Computed values

r²SCAN molecular dynamics predicts that one impact of a neutral 15 eV Ar atom on (100)-oriented Si0.5Ge0.5 (2×1 surface reconstruction, termination of 1 Cl/dimer atom) (θ_in = 0°, aimed 0.1 Å from the midpoint of the largest gap between the top atoms, along a line 1.85 Å from Ge 1.2 Å deeper than the top and 0.23 Å from Ge 2.5 Å deeper than the top, surface at 0 K) (remark: not checked against measurements; one trajectory, not a mean) has a number of the slab's bonds left broken of 0.00. r²SCAN molecular dynamics predicts that one impact of a neutral 25 eV Br atom on m-HfO2(-111) fluorinated to 18.3 F atoms/nm² (0° incidence, line of flight 1.14 Å from F located 1.0 Å above the top and 1.30 Å from Hf located 0.5 Å under the top, surface temperature 0 K) (remark: not checked against measurements; one trajectory, not a mean) has a number of the slab's bonds left broken (between the atoms that remain, after relaxing) of 1 and a number of new bonds in the slab (between the atoms that remain, after relaxing) of 0.00. r²SCAN molecular dynamics predicts that one impact of a neutral 15 eV Ar atom on MgO(100) surface without adsorbates (incident along the normal, on a line that passes 1.09 Å from O at the top and 1.11 Å from Mg at the top, slab at 0 K) (remark: not checked against measurements; one trajectory, not a mean) has a number of the slab's bonds left broken of 0.00. r²SCAN molecular dynamics predicts that one impact of a neutral 15 eV Ar atom on TiN(100) surface without adsorbates (θ = 0°, impact point 0.1 Å from the topmost atom, N, trajectory 0.10 Å from top-level N and 0.10 Å from Ti lying 2.2 Å beneath the top, T = 0 K) (remark: not checked against measurements; one trajectory, not a mean) has a number of the slab's bonds left broken of 0.00. r²SCAN molecular dynamics gives one impact of a neutral 25 eV Ar atom on tetragonal α-cristobalite SiO2(101) with single silanols (4.9 per square nanometre) and 2.5 added HF per square nanometre (normal incidence, aimed 0.1 Å from the highest Si atom, on a line passing 0.65 Å from an F 0.4 Å above the top and 0.10 Å from an Si 1.1 Å below the top, slab at 0 K) (remark: not checked against measurements; a longer run might end differently; one trajectory, not a mean) a number of the slab's bonds left broken (between the atoms that remain, after relaxing) of 5 and a number of new bonds in the slab (between the atoms that remain, after relaxing) of 6. r²SCAN molecular dynamics gives one impact of a neutral 25 eV Ar atom on Mo(110), with half a layer of O in threefold hollows (2×1) (incident along the normal, aimed at a point 0.1 Å from the middle of the widest gap between the top atoms, on a line that passes 1.57 Å from Mo 0.1 Å below the top and 1.60 Å from Mo 0.1 Å below the top, slab at 0 K) (remark: not checked against measurements; one trajectory, not a mean) a number of the slab's bonds left broken of 0.00. PBEsol molecular dynamics predicts that one impact of a neutral 25 eV N atom on monolayer MoS2 (θ = 0°, trajectory passing 1.44 Å from one outermost S and 1.89 Å from a second outermost S, substrate at 0 K) (remark: not checked against measurements; one trajectory, not a mean) has a number of the slab's bonds left broken of 0.00. r²SCAN molecular dynamics predicts that one impact of a neutral 75 eV Ar atom on clean Si(100) (p(2×2), buckled dimers) (normal incidence, impact parameter 1.79 Å to a topmost Si and 0.84 Å to a second Si 1.4 Å below the top, T = 0 K) (remark: not checked against measurements; the slab is thin for this impact; not converged with the k-mesh; one trajectory, not a mean) has a number of the slab's bonds left broken (between the atoms that remain, after relaxing) of 29 and a number of new bonds in the slab (between the atoms that remain, after relaxing) of 43.